LAK on r2SCAN geometries predicts that an O atom (bonded to 1 In, 1 Ga and 1 Zn; 3.82 Å from the defect) at interstitial H (charge +1; as a hydroxyl; nearest metals Zn at 2.3 Å, In at 2.4 Å, Ga at 2.6 Å, In at 2.6 Å and Ga at 2.8 Å) in a-InGaZnO (In:Ga:Zn = 1:2:1) (remark: such values missed their lab check; a learned potential made the glass) has an oxygen-17 quadrupolar coupling C_Q of 3.61 MHz. RPBE//rev-vdW-DF2 predicts that the reaction RuCl2(CO)3* + Zn* → RuCl(CO)3* + ZnCl* on Ru(0001) precovered with 15.7 Zn per nm² (A = 1.59 nm²) (remark: it may split as it lands) has an energy barrier measured from the isolated adsorbed reactants of 0.18 eV. a collision-limit estimate on CCSD(T)//PBE0-D3(BJ) predicts that the gas-phase reaction MoCl5(AsH3) → MoCl5 + AsH3 (remark: not checked against measurements) has a common logarithm of an upper bound on the high-pressure-limit rate constant in s⁻¹ at 200 °C of 12.2. r2SCAN predicts that Ge-on-Si substitutional defect near the amorphous SiO2/amorphous InGaZnO4 heterointerface (site in the amorphous SiO2 film, 0.9 Å off interface 2, CN = 4 (O)) (remark: one site in one model; shallow levels aren't counted) has a most stable charge state over the full EF range of the a-InGaZnO4 bandgap of 0.00 e. r2SCAN-D4//ωB97X-D3(BJ) predicts that the gas-phase oxidative addition Rh(acac)(cod) + N2H4 → Rh(acac)(NH2)2(cod) (acac: acetylacetonate, cod: 1,5-cyclooctadiene) (remark: the same calculation in ωB97M-V missed its lab check on activation energies; spin-contaminated) has an enthalpy barrier at 298 K with respect to the free reactants on the singlet potential energy surface of 154.3 kJ/mol. r2SCAN on r2SCAN+rVV10 geometries predicts that a surface N atom (bonded to 2 H and Si, and to Hf of the adsorbate; level with the adsorbate-free surface's top heavy atom) beside intact adsorbed HfCl4 on NH2-functionalized α-cristobalite SiO2(101) (4.9 groups/nm²) (surface coverage 0.61 nm⁻²) (remark: one of several forms of this termination; the surface is metastable, as it has a lower form) has a ground-state Bader charge of N of -1.67 e and a final-state Bader charge of N, including the core-hole charge of -1.50 e. r2SCAN gives an In atom (bonded to 6 O; 3.80 Å from the defect) at interstitial H (charge -1; as a hydroxyl; nearest metals In at 2.1 Å, In at 2.4 Å, In at 2.4 Å, In at 2.7 Å and In at 2.8 Å) in amorphous ternary oxide containing indium and gallium in a mole ratio of 2 to 1 (remark: not checked against measurements; a learned potential made the glass; the structure isn't a minimum in HSE06; it may ionize in a larger cell; metals trap two of the electrons, and in HSE06 such forms are almost never as stable as charge +1; without the cell's charged background, about 0.2 eV higher per unit of positive charge; with the core hole its sign may differ) an initial-state chemical shift of the In 1s binding energy from its mean in the defect-free film of -0.13 eV and a change in the atom's initial-state In 1s binding energy on introducing the defect of -0.04 eV. HSE06 gives a Mn_Ga-H_i pair in wurtzite gallium nitride (charge +1, spin 2, about Cs symmetry, nucleus: Ga with 4 N at 1.92 to 1.99 Å, 2.78 Å from the atom with the most spin) a nuclear quadrupole coupling constant (NQCC) of gallium-69 of 18.8 MHz, a ηQ of 0.83, a Voronoi atomic spin population ρ of 0.004 electrons, a net s-electron spin within the atom's projector augmented-wave sphere of 0.002 electrons, a spin-up minus spin-down p occupation in the atom's PAW sphere of 0.001 electrons and a d-projected spin magnetization within the atom's PAW sphere of 0.002 electrons. RPBE at r2SCAN's lattice predicts that interstitial C next to interstitial F in 4H-SiC [P63mc] (4H polytype, charge -2, Cs symmetry) (remark: further local modes may be missing) has a bond length r(C–C) in the defect center of 1.449 Å and a mean F–Si distance (defect F to 3 Si neighbours) of 1.928 Å. PBEsol gives the band of the bend of CH bonded to two C and Ir (mixed with the bend of CH bonded to two C and Pt; C-C stretch of CH bonded to two C and Pt; the highest in wavenumber of 6 such; one mode per cell) at the reacting site after the step Pt(MeCp)Me3 → Pt(MeCp)Me2* + Me* on bare Ir(111) surface (simulation cell of 1.0 nm²) (remark: not checked against measurements; other bonds also changed, which the equation doesn't show; the product may have lower forms) a surface-normal component of the infrared intensity per cell of 1.0 km/mol. HSE06 on r2SCAN geometries gives a Zn atom (bonded to 4 O; 3.27 Å from the defect) at an O vacancy holding two H (charge 0; as two H on metals; the missing O was bonded to 2 In and 2 Zn; nearest metals Zn at 2.1 Å, Zn at 2.1 Å, In at 2.2 Å, In at 2.8 Å and Zn at 3.2 Å) in amorphous ternary oxide containing indium and zinc in a mole ratio of 1 to 5 (remark: such values missed their lab check; a learned potential made the glass) a zinc-67 quadrupolar coupling C_Q of 19.6 MHz. PBEsol gives O diffusion along the coincidence interface of Ru(0001) with Si-terminated 3C-SiC(111) (matched at 4:3 surface cells, rotated by 30°, SiC strained by 1.4% and 1.4%) (remark: the same calculation in r2SCAN missed its lab check; an idealized interface) a total activation energy for diffusion along [2-1-10] of 1.42 eV, a total activation energy for diffusion along [01-10] of 1.42 eV, a change in diffusion activation energy from bulk to boundary (direction of lowest activation energy) of 0.38 eV and a ΔQ + E_seg for the direction of lowest activation energy, with ΔQ = Qgb − Q_bulk of -2.24 eV.